{"compound": "a-InGaZnO4 (6.9 OH/nm²)", "system": "reaction O-H* + GaCl3 → O-GaCl2* + HCl (first ligand exchange), A_cell = 1.16 nm²", "method": "RPBE//r2SCAN+rVV10", "remark": "not checked against measurements; includes a rearrangement of the surface; one patch of a glass that a learned potential made", "adsorption energy prior to reaction (negative values indicate binding) [eV]": -1.00}
{"compound": "an extra Si atom in amorphous NbN", "system": "relaxed from the largest voids, mean over sites", "method": "PBEsol on r2SCAN geometries", "remark": "the same calculation in r2SCAN missed its lab check; a learned potential made the glass; other atoms move most in some hops; the glass settled further at some sites; single hops understate the barrier to diffusion", "minimum single-hop barrier [eV]": 1.37, "solution energy at the saddle point of the lowest-barrier hop, relative to bulk Si [eV]": 1.76}
{"compound": "CuAl2", "space_group": "I4/mcm", "system": "C-F pair (interstitial C and interstitial F), θ phase structure, 96-site supercell, 3.85 Å apart, sharing 1 host neighbour, C beside 5 Al, F beside 2 Al", "method": "r2SCAN meta-GGA", "V_rel(pair) − ΣV_rel(isolated defects) [Å^3]": -1.7, "greatest distance moved by a host atom [Å]": 0.58, "nearest C–Al separation [Å]": 1.96, "nearest F–Al separation [Å]": 1.78}
{"compound": "shorted FeCAP made of (001)-oriented Pca21 Hf0.5Zr0.5O2 and (111)-oriented, titanium-terminated TiN electrodes", "system": "8 cation planes thick, ordered alloy, rock-salt TiN strained to fit the film, abrupt single-domain model, polarization counted from cubic fluorite, with Nb in place of the metal of the electrode's first plane at its top interface, polarized away from the top interface, at the interface that the polarization points away from", "method": "r2SCAN+rVV10", "remark": "not checked against measurements; the film became distorted at an interface", "distance between the film's outermost cation plane and the first electrode plane [Å]": 2.83, "first-layer buckling of the electrode [Å]": 0.17, "QTAIM charge per unit area on the closer half of the electrode [e/nm²]": 5.25, "mean O Bader charge (outermost O sites of the film) [e]": -1.33, "z(outermost O) − z(outermost cations) in the film (z pointing outward) [Å]": 1.60}
{"compound": "AlN in non-crystalline form", "system": "reaction Al-N + H2S → Al-SH + H-N of one molecule with one Al-N bond, mean value for 3 representative bonds", "method": "r2SCAN+rVV10", "remark": "this method missed its lab check on reaction energies; a learned potential made the glass; the search is unsure in glasses with a metal; many such bonds gave no path; at some sites the attacked bond doesn't fully break", "reaction energy relative to the gas-phase molecule and the pristine glass (negative = exothermic) [eV]": 3.87}
{"compound": "c-Si", "system": "pair made of a substitutional indium impurity and a substitutional platinum impurity, charge 0, spin 1/2, about Cs symmetry, nucleus: Pt with 3 Si at 2.32 to 2.34 Å and 1 In at 2.63 Å, part of the defect, 2.34 Å from the atom with the most spin", "method": "PBEsol on HSE06 geometries", "net unpaired spin inside the atomic Voronoi polyhedron [electrons]": 0.148}
{"compound": "(V_O + N) near the interface of amorphous SiO2 with overlying monoclinic HfO2(001)", "system": "defect depth 1.5 Å from interface 1, host m-HfO2", "method": "r2SCAN meta-GGA", "remark": "one site in one model; the defect moves or rebonds away from this site; includes a wider rearrangement of the stack; the same calculation in HSE06 missed its lab check", "E(+3/+2) − E_v, m-HfO2 [eV]": 0.41}
{"compound": "the reaction SiHCl3* → SiCl3* + H* on Rh(100)", "method": "harmonic transition-state theory on RPBE//rev-vdW-DF2", "remark": "it probably has a faster way to split; the saddle is mainly another motion than the bond's breaking", "log10 k_b (s⁻¹ per site, unit coverages) at 300 °C": -2.4, "log10 of the reaction probability per incident gas molecule at 300 °C": -8.4}
{"compound": "amorphous InGaZnO_x (In/Ga/Zn molar ratio 2/1/2)", "system": "hydroxyl's O at interstitial H (charge +1)", "method": "r2SCAN with half a core hole", "remark": "such values missed their lab check; a learned potential made the glass; some sites aren't minima in HSE06; some sites include a lasting rearrangement of the glass", "site-averaged oxygen K-edge X-ray absorption onset for the 6 atoms bound to 2 indium and 1 zinc (taken at 0.25 Mb after 1 eV broadening and calibration to the experimental peak of ZnO) [eV]": 533.30, "site-averaged oxygen K-edge X-ray absorption onset for the 4 atoms bound to 1 indium and 1 zinc (taken at 0.25 Mb after 1 eV broadening and calibration to the experimental peak of ZnO) [eV]": 533.38, "site-averaged oxygen K-edge X-ray absorption onset for the 4 atoms bound to 1 indium and 2 zinc (taken at 0.25 Mb after 1 eV broadening and calibration to the experimental peak of ZnO) [eV]": 533.76, "site-averaged O K-edge XANES centroid (28 sites, range 528–548 eV, broadening 1 eV, aligned to the experimental ZnO peak) [eV]": 540.07, "spectral centre of mass of the O K-edge absorption (528 to 548 eV, 1 eV smearing, calibrated using the measured peak of ZnO, minimum among 28 sites) [eV]": 539.46, "max E_centroid across 28 sites for O K-edge XAS (528–548 eV, 1 eV broadening, calibrated on the measured ZnO peak) [eV]": 540.54}
{"compound": "initially bare anatase TiO2(001) surface at an adsorbed HCl coverage of 1.6 nm⁻²", "system": "1.28 nm² slab cell", "method": "r2SCAN+rVV10", "remark": "a rebuilt layer, which a real surface needn't reach; from a provisional projection; the starting surface has a lower form", "average ICOHP of the Cl-Ti bonds for added Cl coordinated to 1 Ti [eV]": -4.13, "avg. Cl-Ti bond order from ICOBI, added Cl on 1 Ti": 0.81}
{"compound": "β-Ga2O3(010), fluorinated to 2.9 nm⁻² terminal and 8.7 nm⁻² bridging F", "system": "C atom (in C3H9Si; bonded to 3 H and Si; one of 3 alike) of reacted SiMe3Cl (split into C3H9Si (on F) and Cl (on Ga)), areal coverage of 0.73 per square nanometer", "method": "PBEsol ΔSCF on r2SCAN+rVV10 geometries", "remark": "its lab check passed, but had no case like this; the surface is metastable, as it has a lower form; other products may be lower", "C 1s core ionization energy (relative to the vacuum level of the surface with no adsorbate, calibrated using one experimental peak) [eV]": 290.06}
{"compound": "amorphous In-Zn-O with In:Zn = 2:1", "system": "O atom (bonded to 3 In and 1 Zn; 3.60 Å from the defect) at an O vacancy holding one H (charge +1; as H on metal; the missing O was bonded to 3 In; nearest metals In at 1.7 Å, In at 2.0 Å, In at 3.3 Å, Zn at 3.5 Å and In at 3.6 Å)", "method": "LAK on r2SCAN geometries", "remark": "such values missed their lab check; a learned potential made the glass; includes a lasting rearrangement of the glass", "C_Q(¹⁷O) [MHz]": -2.27}
{"compound": "Si-doped GaAlAs2 (P-4m2, 1.4×10²¹ cm⁻³, 12.5% of Ga sites substituted)", "system": "ordered alloy, neutral dopants in a periodic supercell, undoped r2SCAN lattice parameters, without SOC", "method": "HSE06 on r2SCAN geometries", "remark": "not checked against measurements; the sampled k-points may miss some valleys", "E_F relative to the CB edge [eV]": 0.491}
{"compound": "rutile SnO2", "system": "indium at the tin position, charge 0, spin 1/2, about Cs symmetry, nucleus: Sn with 6 O at 2.06 to 2.08 Å, 4.78 Å from the atom with the most spin, mean of 2 alike", "method": "r2SCAN on HSE06 geometries", "remark": "the isotropic part lacks core polarization", "a_iso(¹¹⁹Sn) [MHz]": 28.3, "anisotropic part (A∥ − a)/2 of the ¹¹⁹Sn hyperfine interaction [MHz]": -0.37}
{"compound": "ScAl", "space_group": "Pm-3m", "system": "pair made of oxygen at an interstitial site and an aluminum vacancy", "method": "r2SCAN meta-GGA", "defect relaxation volume (216-site supercell) [Å^3]": -2.6, "shortest defect–Al distance [Å]": 1.84, "distance from the O defect atom to the center of the vacant site [Å]": 1.75, "Bader charge on the O point-defect atom [e]": -1.65}
{"compound": "aqueous reaction of water with the SiO2 model cluster SiF3-OSi(OH)3 that breaks the Si–O bond", "system": "extra explicit H2O: 6, medium: pure water, mechanism: associative", "method": "PBE0-D3(BJ)/SMD//B3LYP-D4", "remark": "this method missed its lab check; the vibrations don't confirm a saddle", "Gibbs free energy of the fourth transition state (Si-O bond cleavage) relative to the separated reactants at 25 °C [kJ/mol]": 15.7}
{"compound": "Ag at the coincidence interface of Mo(001) with TiN(001)", "system": "substituting for Mo 1.2 Å from the interface plane, one solute atom per 0.79 nm², matched at 8:9 surface cells, rotated by 45°, TiN strained by -0.7% and -0.7%", "method": "r2SCAN meta-GGA", "remark": "not checked against measurements; an idealized interface, with no sites tried inside the TiN", "segregation energy relative to a substitutional site in bulk Mo (negative = favorable segregation) [eV]": -0.95}
{"compound": "gaseous Ga(hfac)", "system": "name: (hexafluoroacetylacetonato)gallium", "method": "binary-encounter-Bethe (BEB) theory on G0W0 levels//ωB97X-D3(BJ)", "remark": "not checked against measurements", "electron-impact total ionization cross section (TICS) at 10 eV [Å²]": 0.0265, "electron-impact total ionization cross section (TICS) at 12 eV [Å²]": 0.538, "electron-impact total ionization cross section (TICS) at 15 eV [Å²]": 1.53, "electron-impact total ionization cross section (TICS) at 20 eV [Å²]": 4.47, "electron-impact total ionization cross section (TICS) at 30 eV [Å²]": 10.6, "electron-impact total ionization cross section (TICS) at 50 eV [Å²]": 17.3}
{"compound": "MoP", "space_group": "P-6m2", "system": "Cl trapped at a vacancy of P, Cl next to 6 Mo and 2 P", "method": "r2SCAN meta-GGA", "energy quantum of the softest of the three localised chlorine vibrations with the host held fixed [meV]": 34, "Cl LVM energy (middle of 3 modes, fixed host) [meV]": 36, "highest of the three localised-mode energies of chlorine (frozen host) [meV]": 36}
{"compound": "(100)-oriented Si0.5Ge0.5 in the 2×1 dimer reconstruction with one chemisorbed Cl at every dimer atom", "system": "C atom (in C6H16NSi; bonded to 3 H and C; one of 4 alike) of reacted SiH3(NiPr2) (split into C6H16ClNSi (with Cl from the slab, with no bond to the surface) and H (on Ge)), areal coverage of 0.82 per square nanometer", "method": "PBEsol ΔSCF on r2SCAN+rVV10 geometries", "remark": "not checked against measurements; one random arrangement of the alloy; other products may be lower", "C 1s binding energy minus that of C bonded to 3 H and C in gaseous SiH3(NiPr2) [eV]": -0.72}
{"compound": "MgZn3Se4", "space_group": "P-43m", "system": "tin at the magnesium position, atomically ordered alloy", "method": "r2SCAN meta-GGA", "number of unpaired electrons in the +2 charge state": 0.0, "number of unpaired electrons in the +1 charge state": 1, "number of unpaired electrons in the 0 charge state": 0.0, "μ_Sn in the PAW sphere at defect charge state q = +1 [μ_B]": 0.18}
{"compound": "the reaction Ni(Me-amd)2(g) + 1/3 Si3H8(g) → NiSi(s) + 2 CH3NC(CH3)NCH2(g) + 7/3 H2(g)", "system": "Me-amd: N,N'-dimethylacetamidinate", "method": "RPBE//rev-vdW-DF2", "remark": "this method missed its lab check, putting depositions too far uphill", "electronic reaction energy ΔE_r [eV]": 0.47, "reaction free energy ΔG(T = 200 °C, p_i = 1 bar for each gas) [eV]": -1.72, "reaction free energy ΔG(T = 300 °C, p_i = 1 bar for each gas) [eV]": -2.10, "reaction free energy ΔG(T = 400 °C, p_i = 1 bar for each gas) [eV]": -2.49}
{"compound": "reaction Mo((CH3)3CN)(N(CH3)2)* → Mo((CH3)3CN)* + N(CH3)2* on Mo/Si-terminated tetragonal MoSi2(110)", "method": "r2SCAN+rVV10//rev-vdW-DF2", "remark": "the same calculation in rev-vdW-DF2 missed its lab check", "activation energy (E_a) relative to the adsorbed reactant state [eV]": 1.62}
{"compound": "hydroxylated α-Al2O3(0001) (15.3 bridging OH/nm²)", "system": "band of the C-C stretch of CH3 bonded to C (mixed with the C-C stretch of CH2 bonded to C and Si; one mode per cell) at the reacting site after the step O-H* + Si(nPr)Cl3 → O-Si(nPr)Cl2* + HCl, 1.4 nm² per periodic cell", "method": "rev-vdW-DF2", "remark": "such values missed their lab check in r2SCAN+rVV10; the product may have lower forms", "harmonic frequency [cm-1]": 1024}